First-principles data

* Pb3(BO3)2 (C2/m): r2SCAN+rVV10 oxygen 2p occupation number per atom 4.9, oxygen 2p band centre (filled states only, valence band top at zero) -3.03 eV
* GdCu2Si2 (I4/mmm): r²SCAN silicon 3p occupation number per atom 3.2, barycentre of the filled part of the Si 3p band referenced to the Fermi energy -3.60 eV
* Ag2BiV3S6 (P-62m): r²SCAN silver 4d occupation number per atom 9.8, barycentre of the filled part of the Ag 4d band referenced to the Fermi energy -3.98 eV, bismuth 6s occupation number per atom 1.9, barycentre of the filled part of the Bi 6s band referenced to the Fermi energy -10.38 eV, bismuth 6p occupation number per atom 3.3, barycentre of the filled part of the Bi 6p band referenced to the Fermi energy -2.28 eV
* InGaSnO5 (P2/m): r²SCAN gallium 4p occupation number per atom 0.7, gallium 4p band centre (filled states only, valence band top at zero) -3.31 eV, tin 5s occupation number per atom 0.7, tin 5s band centre (filled states only, valence band top at zero) -6.33 eV, tin 5p occupation number per atom 0.9, tin 5p band centre (filled states only, valence band top at zero) -3.61 eV